Calculated properties

dehydrated amorphous SiO2 with strained, exposed Si sites and 1.4 free OH/nm², surface Si atom (bonded to 3 O, and to Cl of the adsorbate; 1.5 Å below the adsorbate-free surface's top heavy atom) beside reacted Si(nPr)Cl3 (split into C3H7Cl2Si (on O) and Cl (on Si)), coverage 0.69 per nm² by r²SCAN ΔSCF on r²SCAN+rVV10 geometries (remark: its lab check passed, but had no case like this; one small patch, and a learned potential made the glass; the surface is metastable, as it has a lower form; other products may be lower) -> silicon 2p3/2 ionisation energy referred to the adsorbate-free surface's vacuum level after calibration against a single measured line 109.17 eV, Si 2p3/2 BE shift from the substrate signal 0.36 eV, Si 2p3/2 initial-state shift vs. the substrate line 0.49 eV, relaxation contribution to the Si 2p3/2 chemical shift with respect to the substrate peak -0.13 eV
gaseous methylsilane (SiH3Me), Si atom (bonded to 3 H and C), isolated molecule by HSE06 ΔSCF on r²SCAN+rVV10 geometries -> Si 2p3/2 core ionization energy (vacuum-level reference, calibrated using one measured peak) 106.66 eV, Si 2p3/2 XPS peak shift in binding energy, referenced to Si with 4 bonded H neighbours in SiH4 vapour -0.44 eV
clean CoSi2(111) surface with Si–Co–Si trilayer termination, surface Si atom (bonded to 3 Co and 3 Si, and to Al of the adsorbate; level with the adsorbate-free surface's top heavy atom) beside intact adsorbed AlEt3, coverage 0.91 per nm² by PBEsol ΔSCF on r²SCAN+rVV10 geometries (remark: its lab check passed, but had no case like this; at best metastable, as a reacted form is lower) -> Si 2p3/2 core-electron binding energy (CEBE) from EF on a scale anchored to one measured line 98.99 eV, Si 2p3/2 BE shift from the substrate signal -0.59 eV
Si(100)-p(2×2) (clean, buckled dimers), surface Si atom (bonded to 3 Si, and to Cl of the adsorbate; 0.3 Å below the adsorbate-free surface's top heavy atom) beside reacted Si2Cl6 (split into Cl5Si2 (on Si) and Cl (on Si)), coverage 0.85 per nm² by HSE06 ΔSCF on r²SCAN+rVV10 geometries (remark: its lab check passed, but had no case like this; other products may be lower) -> silicon 2p3/2 ionisation energy referred to the adsorbate-free surface's vacuum level after calibration against a single measured line 105.20 eV, Si 2p3/2 BE shift from the substrate signal 0.91 eV
clean m-HfO2(-111), Si atom (in SiH3; bonded to 3 H, and to O of the surface) of reacted SiH4 (split into SiH3 (on O) and H (on Hf)), coverage 0.76 per nm² by r²SCAN ΔSCF on r²SCAN+rVV10 geometries (remark: its lab check passed, but had no case like this; other products may be lower) -> silicon 2p3/2 ionisation energy referred to the adsorbate-free surface's vacuum level after calibration against a single measured line 105.84 eV
hydroxylated monoclinic ZrO2(-111) surface (4.5 bridging OH/nm²), Si atom (in SiH2; bonded to 2 H, and to 2 O and Zr of the surface) of reacted SiH2I2 (split into SiH2 (on O and Zr), I (on Zr) and I (with no bond to the surface)), coverage 0.75 per nm² by r²SCAN ΔSCF on r²SCAN+rVV10 geometries (remark: its lab check passed, but had no case like this; other products may be lower) -> silicon 2p3/2 ionisation energy referred to the adsorbate-free surface's vacuum level after calibration against a single measured line 106.51 eV
bare C54-phase TiSi2(001), Si atom (bonded to 4 F, and to Si of the surface) of intact adsorbed SiF4, coverage 0.64 per nm² by RPBE ΔSCF on r²SCAN+rVV10 geometries (remark: its lab check passed, but had no case like this; the thin slab distorts; the surface is metastable, as it has a lower form; a bond of the surface opens) -> Si 2p3/2 core-electron binding energy (CEBE) from EF on a scale anchored to one measured line 102.69 eV, Si 2p3/2 BE shift from the substrate signal 3.61 eV
am-InGaZnO4 with a surface OH concentration of 6.9 per nm², Si atom (in Cl5Si2; bonded to 2 Cl and Si, and to O of the surface) of the adsorbed product of the step O-H* + Si2Cl6 → O-Si(SiCl3)Cl2* + HCl (SiCl3 = trichlorosilyl), coverage 0.86 per nm² by r²SCAN ΔSCF on r²SCAN+rVV10 geometries (remark: its lab check passed, but had no case like this; one small patch, and a learned potential made the glass; the surface is metastable, as it has a lower form; the product may have lower forms) -> silicon 2p3/2 ionisation energy referred to the adsorbate-free surface's vacuum level after calibration against a single measured line 107.41 eV
bare TiN(100), Si atom (bonded to 3 H and N, and to N of the surface) of intact adsorbed trisilylamine, coverage 0.86 per nm² by PBEsol ΔSCF on r²SCAN+rVV10 geometries (remark: its lab check passed, but had no case like this; at best metastable, as a reacted form is lower) -> Si 2p3/2 core-electron binding energy (CEBE) from EF on a scale anchored to one measured line 101.62 eV
bare NiSi(010), in the setting Pnma, whose b is the shortest axis, surface Si atom (bonded to 4 Ni and Si, and to Si of the adsorbate; 0.1 Å above the adsorbate-free surface's top heavy atom) beside reacted SiMeCl3 (split into CH3Cl2Si (on Ni and Si) and Cl (on Si)), coverage 0.89 per nm² by PBEsol ΔSCF on r²SCAN+rVV10 geometries (remark: its lab check passed, but had no case like this; the thin slab distorts; the surface is metastable, as it has a lower form; other products may be lower) -> Si 2p3/2 core-electron binding energy (CEBE) from EF on a scale anchored to one measured line 99.39 eV, Si 2p3/2 BE shift from the substrate signal -0.38 eV
bare Rh(111), Si atom (bonded to 4 Cl) of intact adsorbed SiCl4, coverage 1.01 per nm² by RPBE ΔSCF on r²SCAN+rVV10 geometries (remark: its lab check passed, but had no case like this; at best metastable, as a reacted form is lower) -> Si 2p3/2 core-electron binding energy (CEBE) from EF on a scale anchored to one measured line 103.18 eV
bare RuAl(110), Si atom (in C3H9OSi; bonded to O and 3 C) of reacted SiMe3(OMe) (split into C3H9OSi (on Al and Ru) and CH3 (on Al and Ru)), coverage 1.00 per nm² by r²SCAN ΔSCF on r²SCAN+rVV10 geometries (remark: its lab check passed, but had no case like this; other products may be lower) -> Si 2p3/2 core-electron binding energy (CEBE) from EF on a scale anchored to one measured line 101.06 eV